SevenNet-0 (machine-learned potential) predicts that calcium-site yttrium (Y_Ca) in tetragonal CaCl2 (1 out of 8) has a substitution energy E_sub of 0.5 eV.
SevenNet-0 (machine-learned potential) gives TiW8 (I4/mmm) a cell volume per atom of 16 Å³/atom.
HSE06 gives a neutral vacant indium site (Va_In) (site 3 of 8) in In8P3As2Sb3 (Cm) (48-atom host supercell) (remark: doubtful) a total spin magnetic moment of the cell of 1 μ_B.
GGA-PBEsol gives a (1 0 0)-oriented surface of CaAu2GaGe (P4/nmm) (d_slab = 4.3 Å) a vacuum work function of 3.7 eV.
rev-vdW-DF2 predicts that tellurium-site bromine (Br_Te) in Zr6VTe2 (P-62m) (with 25% bromine) has a N(E) within ~0.4 eV of E_F of 0.955 states/eV per atom.
rVV10 predicts that Mo3S5Te (Cm) has an E_form of -0.8 eV/atom.
LDA gives a two-dimensional crystal of Pt2SSe3 a calculated widest gap in the density of states around E_F of 1.329 eV and a calculated HOMO-LUMO energy gap ΔE_HL of 1.329 eV.
r²SCAN gives oxygen-site phosphorus (P_O) (2-fold site) in LiNbO3 (Pm) (1 out of 18) a total spin magnetic moment of the cell of 1 μ_B and a largest local magnetic moment (spin contribution) of 0.338 μ_B.
LDA predicts that a (0 0 1)-oriented surface of PdPS (P213) (d_slab = 8.7 Å) has a N(E) within ~0.2 eV of E_F of 0.432 states/eV per atom.
LDA gives a (11-20)-oriented surface of Ti4SnN2O (P-6m2) (d_slab = 6.1 Å) a vacuum work function of 3.7 eV.
r²SCAN gives a (1 0 0)-oriented surface of Ti4Mo (P21/m) (d_slab = 8.9 Å) an average nearest-neighbour interatomic distance of 2.645 angstrom, a separation of the film's two opposite outermost atomic planes of 8.112 angstrom and a shortest interatomic distance d_min of 2.582 angstrom.
r²SCAN+D3(BJ)-ATM predicts that a neutral hydrogen interstitial defect (H_i) in La3Si2N3O4 (I-4m2) (48 atoms per supercell, pure elements as reference) (remark: doubtful: the cell isn't fully relaxed) has a defect formation enthalpy ΔH_f of 1.6 eV.